Computed values

Task: estimate the DFT-r2SCAN result for La3Pt8In (space group R3m, no. 160).
Answer: CIELAB lightness 79, a* value -2, CIELAB b* 0.00 and CIELAB chroma C* 2

Task: estimate the DFT-r2SCAN result for Mg3Ir2In3 (space group P-62m).
Answer: CIELAB lightness 85, a* value 4, CIELAB b* 5 and CIELAB chroma C* 6